DFT results

r2SCAN gives KHS [P21/m] (+1.2% biaxial strain in the (001) plane) a strain energy of 0.812 meV/atom and a mean in-plane stress σ∥ (positive = tensile) of 0.454 GPa.
r2SCAN predicts that Bi4Se3O4 [Amm2] (biaxially strained by -2.4% in the (010) plane) has a lowest ω_opt(Γ) (< 0 if imaginary) of 29.48 cm^-1.
PBEsol gives lead tin sulfide (Pb3SnS4) [Amm2] an average volume per atom of 24.6 Å^3/atom.
HSE06 predicts that Hf2GeN [P6_3/mmc] has an average volume per atom of 15.2 Å^3/atom.
PBEsol predicts that Na3GaP2O8 [C2/m] (remark: without LO-TO splitting) has a top zone-centre optical mode of 1156 cm^-1.
PBEsol gives LiInSnTe3Se [P1] a hole effective mass (harmonic mean over directions) of 0.257 m_0, a shear modulus (VRH average) of 12.19 GPa, a polycrystalline Young's modulus (Hill) of 30.93 GPa, a Poisson's ratio (Hill) of 0.269 and a vL (polycrystal) of 2.710 km/s.
HSE06 predicts that Al4SiC4 [P6_3mc] (biaxially strained by -1.5% in the (0001) plane) (remark: without LO-TO splitting) has a top zone-centre optical mode of 925 cm^-1.
r2SCAN gives Mo2NiRh intermetallic [Pmm2] (same cell size and shape as Mo2IrRh) a total EPC strength λ of 0.513 and an average distance an electron travels between collisions at room temperature of 4.121 nm.
HSE06 predicts that In5Zn [C2/m] (remark: doubtful: it relaxed to a cell whose proportions differ from the given one's by over 8%) has an average volume per atom of 25.0 Å^3/atom.
PBE0 gives Cs2NaRhF6 [Fm-3m] a computed Eg of 5.00 eV.
PBEsol gives hexagonal perovskite Ba5Ta4O15 (+0.8% uniaxial deformation along [1-100]) a strain energy of 0.561 meV/atom and a σ_uniaxial (tensile > 0) of 1.584 GPa.
r2SCAN predicts that zinc-blende ZnS [F-43m] (+2% uniaxial strain along [001], other dimensions held) has an average distance from each atom to its closest neighbor of 2.349 Å, a shortest S–neighbor distance in the first coordination shell of 2.349 Å and a longest S bond length in the first coordination shell of 2.349 Å.
r2SCAN gives nickel tin fluoride (NiSnF6) [R-3] (uniaxially strained by -3% along [0001], zero transverse strain) a lowest ω_opt(Γ) (< 0 if imaginary) of 150.2 cm^-1.
r2SCAN predicts that Ta2Nb2W4BC3 [Cm] has a density of 13.88 g/cm^3, an average distance from each atom to its closest neighbor of 2.148 Å, an a-axis lattice constant of 9.599 Å, a unit cell dimension b of 6.193 Å, a length of lattice vector c of 7.178 Å and a β (conventional cell) of 131.8 °.
LDA gives Ag2PbSe2Te [Cmc2_1] (same cell size and shape as Ag2SnSe2Te) a DOS within ~0.4 eV of EF of 0.401 states/eV per atom.
PET-OMat-S (machine-learned potential) predicts that Ta4ZrRh intermetallic [P4/mmm] (remark: without LO-TO splitting) has a top zone-centre optical mode of 183 cm^-1.